{"compound": "Ga-Zn-O in the amorphous phase (Ga:Zn at. ratio 1:5)", "system": "O atom (neighbours Ga at 1.85 Å (which has 3 O), Zn at 1.97 Å (4 O), Zn at 2.02 Å (4 O), Zn at 2.26 Å (5 O); 2.92 Å from the defect) at an O vacancy with one H 3.4 Å away (charge 0; as H on metal; the missing O was bonded to 1 Ga and 3 Zn; the metals nearest to the vacant site are Ga at 1.6 Å, Zn at 1.9 Å, Zn at 2.4 Å, Zn at 2.5 Å and Zn at 3.3 Å)", "method": "DFT (r2SCAN)", "remark": "not checked against measurements; a learned potential made the glass; the structure isn't a minimum in HSE06; this form is never the stable one in HSE06", "Fermi contact coupling A_iso of ¹⁷O [MHz]": -27.5, "¹⁷O hyperfine coupling A_xx (smallest-magnitude principal value) [MHz]": -12.4, "intermediate-magnitude principal value of the ¹⁷O hyperfine tensor [MHz]": -12.6, "¹⁷O hyperfine coupling A_zz (largest-magnitude principal value) [MHz]": -57.6}
{"compound": "the reaction Ir(C2H4)2(acac)* → Ir(CH3C(O)CC(CH3)O)(C2H4)2* + H* on Ir(111) precovered with 7.4 O per nm²", "system": "1.61 nm² cell, acac: acetylacetonate", "method": "r2SCAN+rVV10//rev-vdW-DF2", "remark": "the same calculation in rev-vdW-DF2 missed its lab check on clean surfaces' barriers", "transition-state energy relative to the adsorbed reactant [eV]": 1.48, "E_a,app (from the gas-phase reactant) [eV]": -0.81}
{"compound": "F on O's site in amorphous In-Ga-Zn oxide (In:Ga:Zn = 1:3:2)", "method": "HISS", "remark": "a learned potential made the glass; not checked against measurements; a lower hop is often missed; one hop doesn't show how mobile it is; the sites that gave a value needn't be typical", "SD of the lowest hop barrier over sites, F hopping at charge +1 [eV]": 0.46}
{"compound": "In-Ga-Zn oxide (amorphous, 10:1:1 metal atomic ratio)", "system": "O atom (bonded to 3 In; 2.96 Å from the defect) at two interstitial H from a split H2 (charge 0; as one H on metal and a hydroxyl; the metals nearest to either H are In at 1.9 Å, In at 2.0 Å, In at 2.5 Å, In at 2.6 Å and In at 2.7 Å)", "method": "LAK on r2SCAN geometries", "remark": "such values missed their lab check; a learned potential made the glass", "nuclear quadrupole coupling constant C_Q of ¹⁷O [MHz]": 3.38}
{"compound": "Se on Si's site near the interface of pseudomorphic Si0.75Ge0.25 on Si(001)", "system": "2.1 Å into the Si0.75Ge0.25 from interface 1, at a site bonded to 4 Si", "method": "DFT (r2SCAN)", "remark": "one site in one model; shallow levels aren't counted", "stable charge state q at E_F = E_V (Si0.75Ge0.25) [e]": 2, "stable charge state for the Fermi level at the Si0.75Ge0.25 conduction band minimum [e]": 0.00}
{"compound": "interstitial H near the interface of amorphous Y2O3 on amorphous SiO2", "system": "3.7 Å into the amorphous Y2O3 from interface 1, bonded to 1 O at charge +1, bonded to 3 Y at charge -1", "method": "hybrid DFT (HSE06)", "remark": "one site in one model; shallow levels aren't counted; includes a wider rearrangement of the stack; its depth differs with its charge", "stable defect charge at E_F − E_V = 0, with E_V that of a-Y2O3 [e]": 1, "most stable charge state when E_F lies at the CBM of a-Y2O3 [e]": -1}
{"compound": "In-Ga-Zn oxide (amorphous, 3:1:1 metal atomic ratio)", "system": "Ga atom (neighbours O at 1.83, 1.84 and 1.86 Å; H at 1.54 Å; nearest metal In at 2.94 Å; 1.54 Å from the defect) at an O vacancy with one H 3.4 Å away (charge -1; as H on metal; the missing O was bonded to 2 In, 1 Ga and 1 Zn; the metals nearest to the vacant site are In at 1.9 Å, In at 1.9 Å, In at 2.5 Å, Zn at 2.5 Å and Ga at 3.3 Å)", "method": "LAK ΔSCF on r2SCAN geometries", "remark": "not checked against measurements; a learned potential made the glass; metals trap two of the electrons, and in HSE06 such forms are almost never as stable as charge +1; without the cell's charged background, about 0.2 eV higher per unit of positive charge", "Ga 2p BE shift vs. mean Ga BE of the defect-free film [eV]": -0.62}
{"compound": "bare tetragonal SrTiO3(001), TiO2-ended", "system": "ordered monolayer of the sulfonic acid C6H6O3S (R-SO3H → RSO3* + H*, R = phenyl, H* on a surface anion), 2.2 molecules per nm², 2 per cell", "method": "r2SCAN+rVV10 on rev-vdW-DF2 geometries", "remark": "this kind of calculation missed its lab check; such changes were mostly too negative", "vacuum level shift ΔE_vac on coating, excluding band bending [eV]": 0.64}
{"compound": "scandium trialuminide", "space_group": "Pm-3m", "system": "L12 structure, in biaxial tension in (110), equal strains in the plane, free along its normal", "method": "DFT (r2SCAN)", "average in-plane true stress at 0.8% biaxial strain [GPa]": 1.80, "average in-plane true stress at 2% biaxial strain [GPa]": 4.20, "average in-plane true stress at 4% biaxial strain [GPa]": 7.52, "average in-plane true stress at 6% biaxial strain [GPa]": 10.3, "average in-plane true stress at 8% biaxial strain [GPa]": 12.3, "average in-plane true stress at 10% biaxial strain [GPa]": 13.6}
{"compound": "amorphous In-Zn oxide (In:Zn = 1:5)", "system": "O atom (bonded to 4 Zn; 2.96 Å from the defect) at interstitial H (charge -1; as H on metal; nearest metals Zn at 1.7 Å, Zn at 1.7 Å, Zn at 1.7 Å, Zn at 3.3 Å and Zn at 3.4 Å)", "method": "DFT (r2SCAN)", "remark": "such values missed their lab check; a learned potential made the glass; usually not the lowest form at this charge; the sign means little, as η is near 1", "nuclear quadrupole coupling constant C_Q of ¹⁷O [MHz]": -1.84, "EFG asymmetry parameter η": 0.91}
{"compound": "pristine GaN (10-10) facet", "system": "O atom (in C6O5W; bonded to C, and to Ga of the surface; O-C 1.19 Å, O-surface Ga 2.14 Å) of reacted W(CO)6 (split into C6O5W (on Ga and N) and O (on Ga)), coverage 1.01 per nm²", "method": "PBEsol ΔSCF on r2SCAN+rVV10 geometries", "remark": "its lab check passed, but had no case like this; other products may be lower", "binding energy E_b of the oxygen 1s level with respect to the vacuum level of the surface without adsorbates (calibrated to one measured line) [eV]": 537.88}
{"compound": "HfSiO4", "space_group": "I41/amd", "system": "N on O's site, net spin 0 μB at charge +1 and 1 μB at charge 0", "method": "DD-r2SCAN", "remark": "one charge is never the lowest (negative U); the same atoms are lower as another defect; the spin is unsure; a lower electronic state was found; one vibration describes it poorly; such values missed their lab check", "Huang–Rhys factor in charge state +1, starting from the geometry of charge state 0": 31, "effective phonon energy ħΩ in charge state +1, along the +1/0 configuration coordinate [meV]": 70, "Huang–Rhys factor in charge state 0, starting from the geometry of charge state +1": 140, "effective phonon energy ħΩ in charge state 0, along the +1/0 configuration coordinate [meV]": 36, "emission FWHM at 0 K for electron capture in charge state +1 [eV]": 0.86}
{"compound": "monoclinic (P21/c) ZrO2 with Sc on 6.25% of the cation sites and H on 3.12% of the anion sites", "system": "stress-free, one quasi-random Zr30Sc2O62H2 cell", "method": "DFT (LDA)", "remark": "not checked against measurements", "smallest pseudocubic lattice constant [angstrom]": 5.091, "pseudocubic lattice parameter b_pc, with a_pc ≤ b_pc ≤ c_pc [angstrom]": 5.161, "longest edge of the pseudocubic cell [angstrom]": 5.246}
{"compound": "initially bare Al(100), then modified (added Cl: 6.3 per nm²)", "system": "recoil ejection of AlCl2 from the surface, kick along the outward normal to the group AlCl2 as a whole, which has 2 Al-Cl bonds to the surface and whose Al lies 1.81 Å below the highest atom, 1.27 nm² cell at 0 K, one trajectory after a recoil of 2.807 eV, the departing fragment being the kicked atoms with any ligands that hung on them, less any that have broken away", "method": "r2SCAN molecular dynamics", "rise of the departing fragment at 23.28 fs [angstrom]": 0.52, "rise of the departing fragment at 50.49 fs [angstrom]": 1.00, "rise of the departing fragment at 97.24 fs [angstrom]": 1.52, "rise of the departing fragment at 186.84 fs [angstrom]": 2.01, "rise of the departing fragment at 330.98 fs [angstrom]": 2.50}
{"compound": "In-Ga-O in the amorphous phase (In:Ga at. ratio 1:5)", "system": "Ga atom (bonded to 5 O; 3.87 Å from the defect) at an O vacancy holding two H (charge +2; as one H on metal and a hydroxyl; the missing O was bonded to 3 Ga; nearest metals Ga at 1.9 Å, Ga at 1.9 Å, Ga at 3.1 Å, Ga at 3.8 Å and Ga at 3.9 Å)", "method": "LAK on r2SCAN geometries", "remark": "such values missed their lab check; a learned potential made the glass", "⁷¹Ga quadrupole coupling constant (C_Q) [MHz]": -31.5}
{"compound": "rhombohedral perovskite lanthanum aluminate", "system": "Si-N pair (Si(Al)–N(O)), in its lowest form at each charge", "method": "hybrid DFT (HSE06)", "remark": "not checked against measurements", "charge-state transition level (4+/1+) referenced to the VBM [eV]": 1.26}
{"compound": "short-circuited capacitor of tetragonal P4mm PbTiO3(001) with VN(001) electrodes", "system": "16 cation planes thick, ending in TiO2 below and PbO above, rock-salt VN strained to fit the film, abrupt single-domain model, polarized toward the top interface, planes counted from the interface that the polarization points away from", "method": "r2SCAN+rVV10", "remark": "not checked against measurements; the electrode is strained by up to 5.3%", "g(E_F) for cation layer 1 [per eV per cation]": 0.18, "g(E_F) for cation layer 2 [per eV per cation]": 0.0063, "g(E_F) for cation layer 3 [per eV per cation]": 0.075, "g(E_F) for cation layer 4 [per eV per cation]": 0.00084, "g(E_F) for cation layer 5 [per eV per cation]": 0.059, "g(E_F) for cation layer 6 [per eV per cation]": 0.00067}
{"compound": "breaking of the silicon-silicon bond in Si(OH)3-SiH2SiH3 (a molecular model of silicon) by the HF2⁻ ion in water", "system": "3 further explicit waters, etchant at 1 mol/L, associative path", "method": "LC-ωPBE-D3(BJ)/SMD//B3LYP-D4", "remark": "this method missed its lab check", "ΔG‡(25 °C, largest rise from reactants or any earlier minimum) [kJ/mol]": 68.8, "log10 of the Eyring rate constant per bond (s⁻¹) at 25 °C and 1 M etchant": 0.7}
{"compound": "monoclinic zirconia", "system": "Si-Si pair (Si(Zr)–Si(Zr)), charge 0, atom: Si with 4 O at 1.65 to 1.67 Å, part of the defect", "method": "DFT (r2SCAN)", "ground-state Bader charge of Si [e]": 3.17}
{"compound": "CuAu-I ordered In0.5Ga0.5As", "system": "vacancy-S pair (V(Ga)–S(As)), an ordered alloy, in its lowest form at each charge", "method": "HSEsol", "remark": "not checked against measurements", "algebraically smallest eigenvalue of P_ij, the elastic dipole tensor, in the 0 charge state (positive if the crystal expands) [eV]": -11.8, "median of the three elastic dipole tensor eigenvalues for the defect with charge 0 (positive when the crystal tends to expand) [eV]": -8.9, "maximum eigenvalue of the elastic dipole tensor P_ij for q = 0 (positive = expansive) [eV]": -0.3}
{"compound": "β-silicon nitride", "system": "interstitial Rh atom (Rh(i)), charge +2, spin 1/2, about Ci symmetry, nucleus: Si with 4 N at 1.72 to 1.76 Å, 3.5 Å from the atom with the most spin, mean of 2 alike", "method": "hybrid DFT (HSE06)", "Voronoi spin population of the atom [electrons]": 0.002, "d-orbital spin population in the atom's PAW sphere [electrons]": 0.001}
{"compound": "(101) face of α-cristobalite (SiO2) bearing 4.9 single silanols (≡Si–OH) per square nanometre", "system": "reaction Ga-O-H* + Ti(OMe)4 → Ga-O-Ti(OMe)3* + MeOH (next cycle's ligand exchange; following O-H* + GaMe3 → O-GaMe2* + CH4 and then O-GaMe2* + H2O → O-GaMe(OH)* + CH4 and then O-GaMe(OH)* + H2O → O-Ga(OH)2* + CH4; the grafted Ga is bonded to one O and one OH of the surface), 1.63 nm² cell", "method": "HSE06-D3(BJ)//r2SCAN+rVV10", "remark": "r2SCAN+rVV10 missed its lab check on barriers; other bonds change too; the reference surface relaxed to a lower form; the starting fragment isn't quite the equation's", "barrier height ΔE‡ referenced to the adsorbed reactant state [eV]": 0.51, "effective barrier with desorption included (largest climb from any state to a later one along the reaction path) [eV]": 1.38}
{"compound": "vapor-phase oxidative addition (OA) step IrCl(CO)3 + CH3OH → IrH(CH3O)Cl(CO)3", "method": "ωB97X-D3(BJ)", "Hirshfeld charge on Ir in the product [e]": 0.20}
{"compound": "gaseous PHF2", "system": "name: difluorophosphine", "method": "G0W0@ωB97X-D3(BJ)//ωB97X-D3(BJ)", "E_B of occupied level 1 (numbered from the HOMO, degenerate levels grouped) [eV]": 11.0, "E_B of occupied level 2 (numbered from the HOMO, degenerate levels grouped) [eV]": 15.3, "E_B of occupied level 3 (numbered from the HOMO, degenerate levels grouped) [eV]": 15.8, "E_B of occupied level 4 (numbered from the HOMO, degenerate levels grouped) [eV]": 16.4, "E_B of occupied level 5 (numbered from the HOMO, degenerate levels grouped) [eV]": 17.5, "E_B of occupied level 6 (numbered from the HOMO, degenerate levels grouped) [eV]": 18.2}
{"compound": "HCl adsorbed on Al-terminated Al3Ta(110) precovered with 8.6 Cl per nm²", "system": "1.4 nm² cell", "method": "optB88-vdW//rev-vdW-DF2", "remark": "the same calculation in rev-vdW-DF2 missed its lab check on clean surfaces; the surface itself rearranges; the layer has a lower arrangement that the search missed; may include a further rebuilding of the surface", "E_ad (negative = bound) [eV]": -0.32, "ΔE_ads relative to the clean surface (positive = weaker adsorption) [eV]": -0.01}
{"compound": "Ta2Si", "space_group": "I4/mcm", "system": "free-standing 0.29 nm thick (110) film, 3 atomic layers, both faces Ta-terminated and cut 0.75 Å above the next Si layer, 300 K, current along [1-1-1]", "method": "PBEsol on rescaled r2SCAN geometries", "remark": "not checked against measurements; the relaxation wasn't fully converged; functionals differ widely on its moments", "width-normalized ballistic conductance at ΔE_F = -0.2 eV [G₀/nm]": 4.93, "width-normalized ballistic conductance at ΔE_F = -0.1 eV [G₀/nm]": 5.06, "width-normalized ballistic conductance at ΔE_F = +0.1 eV [G₀/nm]": 3.30, "width-normalized ballistic conductance at ΔE_F = +0.2 eV [G₀/nm]": 2.45}
{"compound": "gas-phase reaction Hf(MeCp)2(CH3)2 + Si(OH)(NH2)3 → Hf(OSi(NH2)3)(MeCp)2(CH3) + CH4", "system": "second reactant: a molecular model of a silanol on nitride; surface modeled: silicon nitride", "method": "r2SCAN-D4//ωB97X-D3(BJ)", "remark": "not checked against measurements", "ΔH_rxn at 298 K [kJ/mol]": -201.8}
{"compound": "slab model of the monoclinic HfO2 (-101) surface (P21/c, free-standing, 8 cation layers)", "system": "with 3 NH3 taken up on each face per 35 Å² cell", "method": "one-shot HSE06 on r2SCAN+rVV10 orbitals and geometries", "remark": "not checked against measurements; some molecules are loosely bound and turn easily; sensitive to the arrangement of H", "change in ionization potential relative to the bare film (from the bulk VBM, averaged over both surfaces) [eV]": -2.33}
{"compound": "clean GaAs(110)", "system": "reaction Ga(C2H5)3(g) → Ga(C2H5)2* + C2H5* (dissociative adsorption; Ga(C2H5)2 goes to the As atom and C2H5 to the Ga atom) at two bonded surface atoms (bare Ga and bare As), 1.35 nm² cell", "method": "HSE06-D3(BJ)//r2SCAN+rVV10", "remark": "not checked against measurements", "adsorption energy before reaction (negative if bound) [eV]": -1.52, "reaction energy with the separated reactants as the zero of energy, to the product [eV]": -1.87}
{"compound": "Ga-site-doped GaSb (F-43m) with 5.5×10²⁰ Pb atoms per cm³ (3.12% of that sublattice)", "system": "periodic array of neutral dopants, at the undoped r2SCAN+rVV10 lattice, site symmetry -43m", "method": "DFT (r2SCAN)", "remark": "not checked against measurements", "mean radius R_1 of the first coordination shell of Pb [angstrom]": 2.893, "off-site displacement of the lead atom [angstrom]": 0.00, "mean NN distance d_NN of the replaced atom (undoped host) [angstrom]": 2.643}
{"compound": "anatase (titanium dioxide)", "system": "Zn replacing Ti (Zn(Ti)), net spin 1 μB at charge -1 and 0 μB at charge -2", "method": "hybrid DFT (HSE06)", "remark": "one charge is never the lowest (negative U); the host also self-traps holes; from an extrapolated curve; such barriers missed their lab check, and real ones can be far lower", "classical hole-capture energy barrier from the crossing of the configuration-coordinate curves, initial charge -2 [eV]": 0.02, "nonradiative hole capture barrier in the Marcus approximation, charge state -2 before capture [eV]": 0.03}
{"compound": "CoSi2", "space_group": "Fm-3m", "system": "dissolved Os, rich limits set by the pure elements or spontaneous vacancies, ignoring other compounds", "method": "PBEsol on r2SCAN geometries", "remark": "not checked against measurements", "equilibrium interstitial diffusion activation energy Q in the Co-rich limit, measured from its lowest-energy site [eV]": 2.75, "equilibrium interstitial diffusion activation energy Q in the Si-rich limit, measured from its lowest-energy site [eV]": 3.22}